Simulation summary

hybrid DFT (HSE06) run on ordered Al0.75Ga0.25P0.75Sb0.25 (space group Amm2) finished: ρ = 3.376 g/cm^3, mean nearest-neighbour distance = 2.407 Å, cell parameter a = 3.988 Å, lattice parameter b = 7.990 Å, lattice constant c = 11.28 Å, mean interatomic distance between aluminum and its 4 nearest neighbouring atoms = 2.443 Å
RS-DDH run on Ga6As5Sb (space group Pmm2) finished: calculated widest DOS gap near the Fermi level E_F = 0.655 eV, calculated energy separation between the highest filled and lowest empty states = 0.655 eV
DFT (PBEsol) run on Rh3Ga (space group Pmmn) finished: compression modulus = 247 GPa
SevenNet-l3i5 (machine-learned potential) run on B20 CoSi (space group P213), W substituting for Co, 1 in 16 finished: substitutional energy = 1.69 eV
DFT (PBEsol) run on Rb2CdSbH (space group P21/m), aluminum-for-cadmium substitution (Al_Cd), 1 out of 6 (remark: doubtful: it relaxed to a cell whose proportions differ from the given one's by over 8%) finished: calculated widest DOS gap near the Fermi level E_F = 0.548 eV, calculated energy separation between the highest filled and lowest empty states = 0.417 eV
N12 run on Zr3MnAl3Si2 (space group P-62m) finished: electronic density of states near the Fermi level (within about 0.2 eV) = 0.474 states/eV per atom
DFT (r2SCAN) run on SrGaAlSe4 (space group P4/nbm), (101) surface plane, 7.2-Å-thick slab finished: γ_surf = 0.62 J/m2
DFT (PBEsol) run on BaSrNH (space group Cm) finished: ρ = 4.890 g/cm^3, mean nearest-neighbour distance = 2.614 Å, cell parameter a = 6.563 Å, lattice parameter b = 11.29 Å, lattice constant c = 6.597 Å, β (conventional cell) = 90.70 °
DFT (LDA) run on GaAlSe3, neutral antisite aluminum on the gallium sublattice (Al_Ga) in a sheet, simulation box of 60 atoms finished: ionization potential = 6.33 eV
r2SCAN+rVV10 run on SnGeSi6 (space group Pmm2), In substituting for Ge, 1 in 4 (remark: doubtful) finished: substitutional energy = 0.98 eV
DFT (r2SCAN) run on YSc2Pd4Zn (space group R-3m), lanthanum-for-yttrium substitution (La_Y), 1 out of 4 finished: electronic density of states near the Fermi level (within about 0.4 eV) = 0.588 states/eV per atom
OFR2 run on Cu6Zn5Ge (space group P2/m), neutral nitrogen at an interstitial site (N_i), 24-site supercell, all Δμ = 0 relative to the elemental phases (remark: doubtful: it includes the strain energy of another functional's geometry) finished: formation energy E_f = 1.78 eV